Computed values

amorphous In-Ga-Zn oxide (In:Ga:Zn = 4:2:3), In atom (neighbours O at 2.12, 2.14, 2.21, 2.28 and 2.37 Å; H at 1.82 Å; nearest metal Zn at 3.06 Å; 1.82 Å from the defect) at interstitial H (charge -1; as H on metal; nearest metals In at 1.8 Å, In at 2.0 Å, Ga at 2.1 Å, In at 2.6 Å and In at 3.5 Å); LAK on r2SCAN geometries (remark: such values missed their lab check, which had only other elements; a learned potential made the glass; usually not the lowest form at this charge); ¹¹⁵In quadrupolar coupling constant C_Q -176 MHz; η_Q 0.87
InGaZnO4 quenched into the amorphous state at 3 K ps⁻¹, In atom (bonded to 5 O at 2.04 to 2.27 Å), quenched structure 1, no defects; LAK on r2SCAN geometries (remark: such values missed their lab check, which had only other elements; a learned potential made the glass); ¹¹⁵In quadrupolar coupling constant C_Q 188 MHz